Computed values

At the RPBE//rev-vdW-DF2 level, Al(CH3CH(CH2)CH3)2(CH3) adsorbed on Al-terminated γ-TiAl(110) (remark: the same calculation in rev-vdW-DF2 missed its lab check) shows a surface binding energy of the adsorbate, Eb (negative if bound) of 0.26 eV and a formation energy (reference species: Al(s), CH4(g), H2(g)) of 7.38 eV.
At the RPBE-D3//r²SCAN+rVV10 level, acetic acid (CH3COOH) on pristine GaAs(110) (associative (non-dissociative) adsorption at 0.74 nm⁻²) (remark: the same calculation in r2SCAN+rVV10 missed its lab check) shows an adsorption energy, negative when adsorption is favourable of -0.71 eV.
According to RPBE-D3//r²SCAN+rVV10, SiHCl3/Si(100)-(2×1)-Cl (one Cl bonded to each dimer atom) (associative (non-dissociative) adsorption at 0.85 nm⁻²) (remark: not checked against measurements) has an adsorption energy, negative when adsorption is favourable of -0.24 eV.
At the rev-vdW-DF2//r²SCAN+rVV10 level, AlMe2(OiPr) adsorbed on amorphous Si3N4 with 4.3 NH2 and 4.3 NH per nm² (associative (non-dissociative) adsorption at 0.86 nm⁻²) (remark: not checked against measurements; one small patch, and a learned potential made the glass; counts from the monomer, though the vapour can be largely dimers; the surface is metastable, as it has a lower form) shows an adsorption energy, negative when adsorption is favourable of -1.76 eV.
According to r²SCAN+rVV10, WF6 on the bare molybdenum (110) surface (associative (non-dissociative) adsorption at 0.89 nm⁻²) (remark: this method missed its lab check; partly dissociated, with a bond stretched by over 18%; at best metastable, as a reacted form is lower in r2SCAN+rVV10) has an adsorption energy, negative when adsorption is favourable of -2.85 eV.
At the HSE06-D3//r²SCAN+rVV10 level, propane adsorbed on α-cristobalite SiO2(101) with 4.9 single silanols per nm² (associative (non-dissociative) adsorption at 0.61 nm⁻²) (remark: the same calculation in r2SCAN+rVV10 missed its lab check) shows an adsorption energy, negative when adsorption is favourable of -0.35 eV.
According to rev-vdW-DF2, F adatom on Al/Rh-terminated RhAl(110) (remark: this method missed its lab check) has a surface binding energy of the adsorbate, Eb (negative if bound) of -4.72 eV and a formation energy relative to HF(g) and H2(g) of -0.83 eV.
At the optB88-vdW//rev-vdW-DF2 level, RhH(CO)4 on Rh(111) (remark: the same calculation in rev-vdW-DF2 missed its lab check; a bond is so stretched that an adsorbate may be little more than its pieces; some starts fell apart, so it may be short-lived) shows a surface binding energy of the adsorbate, Eb (negative if bound) of -3.64 eV and a formation energy relative to Rh(s), CH4(g), H2O(g) and H2(g) of 4.73 eV.